Within r²SCAN+D3(BJ), Hf4TiSSe9 (space group P3m1) is found to have a density of 6.863 g/cm³, a mean distance to the nearest neighbour of 2.628 Å, a lattice constant a of 3.704 Å, a lattice constant c of 30.65 Å and a mean distance from the Ti site to its 6 nearest neighbours of 2.538 Å.
RaSr2PdO5 (space group Immm) was studied in r²SCAN, where its density equals 6.921 g/cm³, its mean distance to the nearest neighbour equals 2.238 Å, its lattice constant a equals 3.989 Å, its lattice constant b equals 6.031 Å, its lattice constant c equals 11.72 Å and its mean distance from the Ra site to its 10 nearest neighbours equals 2.987 Å.
In the lab, unstrained YN (Fm-3m) shows a density of 5.89 g/cm³ (X-ray density). Within HSE, rock-salt YN (space group Fm-3m) (+2% uniaxial strain along [001]) is found to have a density of 5.808 g/cm³, a mean distance to the nearest neighbour of 2.431 Å, a shortest distance from Y to its first shell of neighbours of 2.431 Å, a longest distance from Y to its first shell of neighbours of 2.490 Å and a mean transverse strain of -0.406 %.
Within r²SCAN, Ni2Co4Al3 (space group P-3m1) is found to have a density of 6.926 g/cm³, a mean distance to the nearest neighbour of 2.377 Å, a lattice constant a of 4.054 Å, a lattice constant c of 7.312 Å and a mean distance from the Ni site to its 14 nearest neighbours of 2.628 Å.
Within HSE, NaAgGa2S4 (space group I-42m) is found to have a density of 3.721 g/cm³, a mean distance to the nearest neighbour of 2.380 Å, a lattice constant a of 5.280 Å, a lattice constant c of 12.76 Å and a mean distance from the S site to its 4 nearest neighbours of 2.463 Å.
Within r²SCAN, Au2AlInO4 (space group R-3m) is found to have a density of 9.680 g/cm³, a mean distance to the nearest neighbour of 2.051 Å, a lattice constant a of 3.094 Å, a lattice constant c of 37.23 Å and a mean distance from the In site to its 6 nearest neighbours of 2.129 Å.
C18H12N2O2 (space group C2) was studied in r²SCAN+D3(BJ), where its density equals 1.425 g/cm³, its mean distance to the nearest neighbour equals 1.163 Å, its lattice constant a equals 15.56 Å, its lattice constant b equals 7.940 Å, its lattice constant c equals 5.455 Å and its β of the conventional cell equals 94.72 °.
Within r²SCAN, Lu2ScNbO7 (space group Cm) is found to have a density of 5.917 g/cm³, a mean distance to the nearest neighbour of 1.962 Å, a lattice constant a of 6.738 Å, a lattice constant b of 9.325 Å, a lattice constant c of 5.444 Å and a β of the conventional cell of 100.3 °.
Within r²SCAN, Mg2MnWO6 (space group P21/c) (spins alternating (001) planes) is found to have a density of 6.011 g/cm³ and a mean distance to the nearest neighbour of 1.958 Å.
Within HSE06+D3, CClSb (space group I4mm) is found to have a density of 2.240 g/cm³, a mean distance to the nearest neighbour of 1.704 Å, a lattice constant a of 5.759 Å, a lattice constant c of 7.565 Å and a mean distance from the Sb site to its first shell of neighbours of 1.860 Å.
Within GGA-PBEsol, Cr3Pt (space group Pm-3m) is found to have a density of 11.88 g/cm³, a mean distance to the nearest neighbour of 2.589 Å, a lattice constant a of 3.661 Å and a mean distance from the Cr site to its 12 nearest neighbours of 2.589 Å.
Eu2Au4AgSn3 (space group P-4m2) was studied in GGA-PBEsol, where its density equals 11.09 g/cm³, its mean distance to the nearest neighbour equals 2.827 Å, its lattice constant a equals 4.602 Å, its lattice constant c equals 11.00 Å and its mean distance from the Eu site to its 16 nearest neighbours equals 3.545 Å.